* CaCu5-type LaCu5, Hf_La center, dopant: Hf, 25%: rev-vdW-DF2 electronic density of states near the Fermi level (within about 0.4 eV) 0.595 states/eV per atom
* BaAu5 in P6/mmm, Ca_Ba center, substitution level 1/6: DFT-PBEsol (remark: doubtful) electronic density of states near the Fermi level (within about 0.4 eV) 0.361 states/eV per atom
* zinc-blende SiGe: DFT (LDA) VRH shear modulus G 61.96 GPa, Hill Young's modulus EH 149.8 GPa, elastic tensor component C11 147.9 GPa, elastic tensor component C12 54.60 GPa, elastic tensor component C44 74.91 GPa
* magnesium aluminum oxide spinel, neutral V_Al center, 28-atom supercell: DFT (LDA) largest local spin magnetic moment μ_spin 0.385 μB
* Ag2ZnSiSO3 in Pc: MACE-MPA-0+D3(BJ) (machine-learned potential) ΔEf -1.31 eV/atom
* Sc4InN5 in Immm: PET-OMat-S+D3(BJ) (machine-learned potential) average volume per atom 11.5 Å³/atom
* Cd5Se2Te3(010) in Cm, film thickness 6.9 Å: DFT (LDA) theoretical band gap 1.40 eV; vs measured: bulk CdSe0.4Te0.6 (alloy): band gap 1.32 eV (minimum of gap versus composition)
* MgZnTe2 in P3m1, neutral Mg vacancy, 36-atom cell: DFT-PBEsol mean radial displacement of the defect's first coordination shell (positive outward) -0.301 angstrom, maximum change in position of a host atom 0.344 angstrom
* TiNbO4(100) in I-4m2, film thickness 7.8 Å: DFT-PBEsol work function Φ 3.85 eV
* Si2GeSn in P3m1, Bi_Sn center, substitution level 1/9: rSCAN (remark: doubtful: it includes the strain energy of another functional's geometry) energy of substitution 1.08 eV
* diiron carbide (Fe2C) in Pnnm, (001) face, film thickness 5.6 Å: DFT-PBE work function Φ 4.15 eV
* Bi2Te3 in R-3m, sheet, 3 layers: DFT (LDA) E_vac − E_CBM 4.71 eV; vs measured: Bi2Te3 (R-3m): electron affinity 5.2 eV
* Ga3As2Sb(010) in Imm2, film thickness 18.8 Å: DFT-PBE E_surf 0.57 J m-2
* WMo(001) in Pmmm, film thickness 6.7 Å: DFT-PBE electronic density of states near the Fermi level (within about 0.2 eV) 0.858 states/eV per atom
* sodium chromite (NaCrO2) in C2/m: DFT-PBEsol largest local spin magnetic moment μ_spin 2.312 μB
* Sc2InGaO6 in R3: r2SCAN0 theoretical band gap 6.08 eV
* IrPd(110) in P4/mmm, film thickness 3.9 Å: DFT-PBEsol electronic density of states near the Fermi level (within about 0.2 eV) 1.824 states/eV per atom
* Fe, (110) film, about 8 Å thick, with Ni for the outermost Fe: DFT-PBE net magnetic moment μ 1.64 Bohr magnetons per atom
* zinc-blende aluminum antimonide(110), film thickness 4.4 Å: DFT-r2SCAN E_surf 0.54 J m-2
* AlIn3Ga2Te4S4 in Pm, neutral Te vacancy (next to 2 Al, 1 Ga and 1 In), 28-atom cell: DFT-r2SCAN mean radial displacement of the defect's first coordination shell (positive outward) 0.249 angstrom, maximum change in position of a host atom 1.305 angstrom
* hcp ruthenium metal(10-10), film thickness 9.4 Å: DFT-PBE electronic density of states near the Fermi level (within about 0.2 eV) 1.380 states/eV per atom
* HgZn4As3 in P4/mmm, neutral Hg_i center, 32-atom cell, μi = μi(pure element): WC (remark: doubtful: it includes the strain energy of another functional's geometry) energy of formation 1.13 eV
* AlGa3P4 in P-43m, Ni substituting for Ga, 1 in 12: r2SCAN+rVV10 net spin magnetic moment per cell 2.999 μB, largest local spin magnetic moment μ_spin 1.255 μB
* Co2C in Pnnm, (001) surface, 4.2 Å film: DFT (LDA) average nearest-neighbour interatomic distance 1.815 angstrom, slab thickness d between the centres of the outermost atoms 2.848 angstrom, minimum interatomic distance 1.786 angstrom
* anti-NiAs-type niobium mononitride(10-10), film thickness 7.7 Å: DFT-PBEsol electronic density of states near the Fermi level (within about 0.2 eV) 0.466 states/eV per atom
* In2AsSb(11-20) in P3m1, film thickness 4.5 Å: DFT-PBE ionization energy 5.13 eV
* FeB-type zirconium monogermanide: DFT-PBE electronic density of states near the Fermi level (within about 0.2 eV) 0.227 states/eV per atom
* Sc3AlIn2N6 in P31m, neutral N_i center, 36-atom supercell: DFT-PBEsol net spin magnetic moment per cell 1 μB, largest local spin magnetic moment μ_spin 0.195 μB
* 1T-tin(IV) selenide, ultrathin sheet, N = 2 layers: PBE+D3 cleaving energy 0.33 J m-2
* L21 VCo2Sn, Pb_Sn center, substitution level 1/8: DFT-PBE electronic density of states near the Fermi level (within about 0.4 eV) 0.862 states/eV per atom, net spin magnetic moment per cell 24 μB, largest local spin magnetic moment μ_spin 1.057 μB
* BiSbS3 in R3m, ultrathin sheet, N = 3 layers: PET-OMat-S+D3(BJ) (machine-learned potential) cleaving energy 0.32 J m-2
* Hf2Pd(110) in I4/mmm, film thickness 9.2 Å: DFT-PBE theoretical band gap 0.00 eV